Simulation summary

HISS run on Ge dangling bond (backed by two Ge and one Si) with N in place of the Ge near the interface of SiO2 on relaxed Si0.25Ge0.75(001), in the Si0.25Ge0.75, 0.5 Å away from interface 2 (remark: one site in one model; the same calculation in HSE06 missed its lab check) finished: (0/-1) charge transition level above the VBM of Si0.25Ge0.75 = 1.08 eV, (-1/-2) charge transition level above the VBM of Si0.25Ge0.75 = 0.93 eV